Simulation summary

HISS predicts that Ti$_{\mathrm{i}}$ in monoclinic HfO$_2$ (N↑ − N↓ equivalent to 1 μB at q = -1 and 0 μB at q = -2) has a ΔQ (-1/-2) of 3.02 amu^½ Å and a largest single-atom relaxation between charge states -1 and -2 of 0.17 Å. HSE06 gives V$_{\mathrm{Si}}$ in Si-I (N↑ − N↓ equivalent to 1 μB at q = +1 and 0 μB at q = 0) (remark: the spin is unsure; may be wrong, to judge by measurements) a ΔQ (+1/0) of 5.78 amu^½ Å and a largest single-atom relaxation between charge states +1 and 0 of 0.44 Å. HISS predicts that Sb$_{\mathrm{Si}}$ in beta-Si$_3$N$_4$ (N↑ − N↓ equivalent to 0 μB at q = +1 and 1 μB at q = 0) (remark: one charge is never the lowest (negative U)) has a ΔQ (+1/0) of 2.50 amu^½ Å and a largest single-atom relaxation between charge states +1 and 0 of 0.22 Å. HSE06 gives the B$_{\mathrm{Si}}$–V$_{\mathrm{O}}$ center in α-quartz SiO$_2$ [P3$_2$21, trigonal] (N↑ − N↓ equivalent to 1 μB at q = 0 and 0 μB at q = -1) (remark: the pair isn't bound at some charges) a ΔQ (0/-1) of 7.27 amu^½ Å and a largest single-atom relaxation between charge states 0 and -1 of 0.91 Å. r²SCAN predicts that Ta$_{\mathrm{Si}}$ in 4H-SiC [P6$_3$mc, hexagonal] (Si_k site, net magnetic moment 1 μB when the charge is 0 and 2 μB when it is -1) (remark: one charge would lose its carrier to a band) has a ΔQ (0/-1) of 1.96 amu^½ Å and a largest single-atom relaxation between charge states 0 and -1 of 0.13 Å. r²SCAN predicts that Ru$_{\mathrm{Ga}}$ in wurtzite GaN (N↑ − N↓ equivalent to 1 μB at q = +2 and 0 μB at q = +1) has a ΔQ (+2/+1) of 0.98 amu^½ Å and a largest single-atom relaxation between charge states +2 and +1 of 0.05 Å.